Computed values

Calculations on CsGeSb (space group Cmc21) with GGA-PBEsol yield a cell volume per atom of 35.1 A^3/atom.
Calculations on Cu2ZrTeS2 (space group C2/m) with GGA-PBEsol yield a cell volume per atom of 19.7 A^3/atom.
With GGA-PBEsol, we obtain for Ti6TaIn5 (space group Cmmm) a cell volume per atom of 18.2 A^3/atom.
With r²SCAN, we obtain for La5Tl3 (space group I4/mcm) a cell volume per atom of 33.2 A^3/atom.
Calculations on Be2SiCN4 (space group I-4) with SG4 yield a cell volume per atom of 7.2 A^3/atom.
Calculations on ZrTa2Nb3 (space group P4/mmm) with PET-OMAD-S (machine-learned potential) yield a cell volume per atom of 18.2 A^3/atom.
With TPSS, we obtain for Ag3Al2GaS6 (space group P31m) (remark: doubtful: this method may have relaxed the cell to another structure than the given one) a cell volume per atom of 18.9 A^3/atom.
With r²SCAN, we obtain for Ba2Au5SbAs2 (space group P-4m2) a cell volume per atom of 25.2 A^3/atom.
Calculations on SrIn2SnO6 (space group R-3) with r2SCAN+rVV10 yield a cell volume per atom of 15.4 A^3/atom.
Calculations on KNa2Au3P2 (space group R-3m) with AM05 yield a cell volume per atom of 23.1 A^3/atom.
With HSE, we obtain for Ta3Mo13 (space group Pm-3m) a cell volume per atom of 15.8 A^3/atom.
With MACE-MPA-0 (machine-learned potential), we obtain for Fe7Co (space group I4/mmm) a cell volume per atom of 11.8 A^3/atom.